Computed values

[r²SCAN] a-Ga-Zn-O (cation ratio Ga:Zn = 1:5), O atom (neighbours Ga at 1.82 Å (which has 4 O), Zn at 1.93 Å (4 O), Zn at 1.96 Å (3 O); 2.5 Å from the defect) at an O vacancy (charge 0; the missing O was bonded to 1 Ga and 3 Zn; nearest metals Zn at 1.5 Å, Zn at 1.6 Å, Zn at 1.6 Å, Ga at 2.6 Å and Zn at 3.2 Å) (remark: not checked against measurements; a learned potential made the glass; with the core hole its sign may differ): initial-state contribution to the O 1s binding energy shift from the average over O atoms in the defect-free film = -0.56 eV, initial-state O 1s core-level shift (CLS) from the same atom's binding energy in the pristine structure = -0.36 eV
[r²SCAN] amorphous Ga-Zn oxide (Ga:Zn = 2:1), O atom (bonded to 2 Ga and 1 Zn; 2.79 Å from the defect) at an O vacancy with one H 2.2 Å away (charge -1; as H on metal; the missing O was bonded to 2 Ga and 1 Zn; the metals nearest to the vacant site are Ga at 1.2 Å, Zn at 1.9 Å, Ga at 2.4 Å, Ga at 2.7 Å and Zn at 3.1 Å) (remark: not checked against measurements; a learned potential made the glass; metals trap two of the electrons; without the cell's charged background, about 0.2 eV higher per unit of positive charge; with the core hole its sign may differ): initial-state contribution to the O 1s binding energy shift from the average over O atoms in the defect-free film = 0.13 eV, initial-state O 1s core-level shift (CLS) from the same atom's binding energy in the pristine structure = 0.16 eV
[r²SCAN] In-Ga-Zn oxide (amorphous, 3:2:1 metal atomic ratio), O atom (bonded to 3 In and 1 Ga; 2.50 Å from the defect) at an O vacancy holding one H (charge -1; as H on metal; the missing O was bonded to 2 In and 1 Ga; nearest metals Ga at 1.9 Å, In at 2.3 Å, In at 2.3 Å, In at 3.3 Å and In at 3.5 Å) (remark: not checked against measurements; a learned potential made the glass; it may ionize in a larger cell; metals trap two of the electrons, and in HSE06 such forms are almost never as stable as charge +1; without the cell's charged background, about 0.2 eV higher per unit of positive charge; with the core hole its sign may differ): initial-state contribution to the O 1s binding energy shift from the average over O atoms in the defect-free film = -0.24 eV, initial-state O 1s core-level shift (CLS) from the same atom's binding energy in the pristine structure = 0.39 eV
[r²SCAN] a-In-Ga-O (cation ratio In:Ga = 1:5), O atom (bonded to 1 In and 2 Ga; 3.43 Å from the defect) at interstitial H (charge -1; as H on metal; nearest metals Ga at 1.7 Å, Ga at 1.8 Å, Ga at 2.7 Å, Ga at 3.2 Å and Ga at 3.2 Å) (remark: not checked against measurements; a learned potential made the glass; usually not the lowest form at this charge; without the cell's charged background, about 0.2 eV higher per unit of positive charge; with the core hole its sign may differ): initial-state contribution to the O 1s binding energy shift from the average over O atoms in the defect-free film = 0.72 eV, initial-state O 1s core-level shift (CLS) from the same atom's binding energy in the pristine structure = 0.04 eV
[r²SCAN] In-Ga-Zn oxide (amorphous, 4:1:1 metal atomic ratio), O atom (bonded to 4 In; 3.24 Å from the defect) at an O vacancy (charge +2; the missing O was bonded to 4 In; nearest metals In at 2.2 Å, In at 2.4 Å, In at 2.5 Å, In at 2.7 Å and In at 3.6 Å) (remark: not checked against measurements; a learned potential made the glass; without the cell's charged background, about 0.2 eV higher per unit of positive charge; with the core hole its sign may differ): initial-state contribution to the O 1s binding energy shift from the average over O atoms in the defect-free film = 0.46 eV, initial-state O 1s core-level shift (CLS) from the same atom's binding energy in the pristine structure = 0.15 eV
[r²SCAN] a-In-Zn-O (cation ratio In:Zn = 1:3), O atom (bonded to 3 In and 1 Zn; 3.85 Å from the defect) at interstitial H (charge +1; as a hydroxyl; nearest metals Zn at 2.4 Å, In at 2.5 Å, Zn at 2.5 Å, In at 2.6 Å and Zn at 3.0 Å) (remark: not checked against measurements; a learned potential made the glass; without the cell's charged background, about 0.2 eV higher per unit of positive charge; with the core hole its sign may differ): initial-state contribution to the O 1s binding energy shift from the average over O atoms in the defect-free film = 0.17 eV, initial-state O 1s core-level shift (CLS) from the same atom's binding energy in the pristine structure = 0.08 eV
[r²SCAN] amorphous In-Zn oxide (In:Zn = 1:1), O atom (bonded to 3 In and 1 Zn; 3.03 Å from the defect) at an O vacancy (charge +2; the missing O was bonded to 3 In and 1 Zn; nearest metals Zn at 1.8 Å, In at 2.5 Å, In at 2.7 Å, In at 2.7 Å and Zn at 3.0 Å) (remark: not checked against measurements; a learned potential made the glass; includes a lasting rearrangement of the glass; without the cell's charged background, about 0.2 eV higher per unit of positive charge; with the core hole its sign may differ): initial-state contribution to the O 1s binding energy shift from the average over O atoms in the defect-free film = 0.16 eV, initial-state O 1s core-level shift (CLS) from the same atom's binding energy in the pristine structure = -0.09 eV
[r²SCAN] amorphous In-Ga-Zn oxide (In:Ga:Zn = 2:3:1), O atom (bonded to 2 In and 2 Zn; 3.98 Å from the defect) at an O vacancy holding one H (charge -1; as H on metal; the missing O was bonded to 1 In, 2 Ga and 1 Zn; nearest metals In at 1.6 Å, Ga at 2.0 Å, Ga at 2.1 Å, Zn at 2.7 Å and Ga at 3.5 Å) (remark: not checked against measurements; a learned potential made the glass; it may ionize in a larger cell; metals trap two of the electrons, and in HSE06 such forms are almost never as stable as charge +1; without the cell's charged background, about 0.2 eV higher per unit of positive charge; with the core hole its sign may differ): initial-state contribution to the O 1s binding energy shift from the average over O atoms in the defect-free film = 0.03 eV, initial-state O 1s core-level shift (CLS) from the same atom's binding energy in the pristine structure = 0.10 eV
[r²SCAN] In-Ga-Zn oxide (amorphous, 2:1:3 metal atomic ratio), O atom (bonded to 1 In, 1 Ga and 2 Zn; 2.69 Å from the defect) at an O vacancy holding two H (charge 0; as two H on metals; the missing O was bonded to 3 In and 1 Zn; nearest metals In at 2.0 Å, Zn at 2.3 Å, In at 2.5 Å, In at 2.5 Å and Zn at 2.6 Å) (remark: not checked against measurements; a learned potential made the glass; with the core hole its sign may differ): initial-state contribution to the O 1s binding energy shift from the average over O atoms in the defect-free film = 0.60 eV, initial-state O 1s core-level shift (CLS) from the same atom's binding energy in the pristine structure = 0.16 eV
[r²SCAN] In-Ga-Zn oxide (amorphous, 2:1:1 metal atomic ratio), O atom (bonded to 4 In; 2.75 Å from the defect) at interstitial H (charge +1; as a hydroxyl; nearest metals Zn at 2.6 Å, In at 2.7 Å, In at 3.0 Å, In at 3.0 Å and In at 3.0 Å) (remark: not checked against measurements; a learned potential made the glass; includes a lasting rearrangement of the glass; without the cell's charged background, about 0.2 eV higher per unit of positive charge; with the core hole its sign may differ): initial-state contribution to the O 1s binding energy shift from the average over O atoms in the defect-free film = 0.31 eV, initial-state O 1s core-level shift (CLS) from the same atom's binding energy in the pristine structure = -0.02 eV
[r²SCAN] In-Ga-Zn oxide (amorphous, 5:1:6 metal atomic ratio), O atom (bonded to 2 In and 1 Ga; 3.18 Å from the defect) at an O vacancy with one H 3.2 Å away (charge -1; as H on metal; the missing O was bonded to 1 In, 1 Ga and 1 Zn; the metals nearest to the vacant site are In at 1.7 Å, In at 2.0 Å, In at 2.3 Å, Zn at 2.3 Å and Zn at 3.7 Å) (remark: not checked against measurements; a learned potential made the glass; the structure isn't a minimum in HSE06; metals trap two of the electrons, and in HSE06 such forms are almost never as stable as charge +1; without the cell's charged background, about 0.2 eV higher per unit of positive charge; with the core hole its sign may differ): initial-state contribution to the O 1s binding energy shift from the average over O atoms in the defect-free film = -0.15 eV, initial-state O 1s core-level shift (CLS) from the same atom's binding energy in the pristine structure = -0.06 eV
[r²SCAN] In-Ga-Zn oxide (amorphous, 2:1:2 metal atomic ratio), O atom (bonded to 1 In, 1 Ga and 1 Zn; 3.42 Å from the defect) at an O vacancy holding one H (charge +1; as H on metal; the missing O was bonded to 1 In and 3 Zn; nearest metals Zn at 1.9 Å, Zn at 2.3 Å, Zn at 2.5 Å, In at 2.8 Å and Zn at 3.8 Å) (remark: not checked against measurements; a learned potential made the glass; without the cell's charged background, about 0.2 eV higher per unit of positive charge; with the core hole its sign may differ): initial-state contribution to the O 1s binding energy shift from the average over O atoms in the defect-free film = -0.17 eV, initial-state O 1s core-level shift (CLS) from the same atom's binding energy in the pristine structure = -0.06 eV
[r²SCAN] a-Ga-Zn-O (cation ratio Ga:Zn = 1:1), O atom (bonded to 2 Ga and 1 Zn; 2.92 Å from the defect) at an O vacancy (charge 0; the missing O was bonded to 2 Ga and 2 Zn; nearest metals Ga at 1.2 Å, Ga at 1.6 Å, Zn at 2.4 Å, Zn at 2.4 Å and Zn at 3.4 Å) (remark: not checked against measurements; a learned potential made the glass; with the core hole its sign may differ): initial-state contribution to the O 1s binding energy shift from the average over O atoms in the defect-free film = -0.24 eV, initial-state O 1s core-level shift (CLS) from the same atom's binding energy in the pristine structure = 0.22 eV
[r²SCAN] amorphous In-Ga-Zn oxide (In:Ga:Zn = 5:1:3), O atom (bonded to 2 In and 1 Ga; 3.74 Å from the defect) at interstitial H (charge +1; as a hydroxyl; nearest metals Ga at 2.3 Å, In at 2.5 Å, Ga at 2.8 Å, In at 2.9 Å and Zn at 3.0 Å) (remark: not checked against measurements; a learned potential made the glass; includes a lasting rearrangement of the glass; without the cell's charged background, about 0.2 eV higher per unit of positive charge; with the core hole its sign may differ): initial-state contribution to the O 1s binding energy shift from the average over O atoms in the defect-free film = 0.03 eV, initial-state O 1s core-level shift (CLS) from the same atom's binding energy in the pristine structure = 0.27 eV
[r²SCAN] amorphous InGaZnO4 quenched at 270 K/ps, O atom (bonded to 2 In, 1 Ga and 1 Zn; 3.64 Å from the defect) at interstitial H (charge +1; as a hydroxyl; nearest metals Ga at 2.4 Å, Zn at 2.5 Å, Ga at 3.2 Å, Ga at 3.3 Å and In at 3.4 Å) (remark: not checked against measurements; a learned potential made the glass; without the cell's charged background, about 0.2 eV higher per unit of positive charge; with the core hole its sign may differ): initial-state contribution to the O 1s binding energy shift from the average over O atoms in the defect-free film = 0.94 eV, initial-state O 1s core-level shift (CLS) from the same atom's binding energy in the pristine structure = 0.44 eV
[r²SCAN] amorphous In-Ga-Zn oxide (In:Ga:Zn = 1:3:6), O atom (bonded to 3 Zn; 3.46 Å from the defect) at an O vacancy (charge +2; the missing O was bonded to 1 Ga and 3 Zn; nearest metals Ga at 2.0 Å, Zn at 2.1 Å, Zn at 2.7 Å, Zn at 2.8 Å and Ga at 3.4 Å) (remark: not checked against measurements; a learned potential made the glass; without the cell's charged background, about 0.2 eV higher per unit of positive charge; with the core hole its sign may differ): initial-state contribution to the O 1s binding energy shift from the average over O atoms in the defect-free film = -0.84 eV, initial-state O 1s core-level shift (CLS) from the same atom's binding energy in the pristine structure = -0.01 eV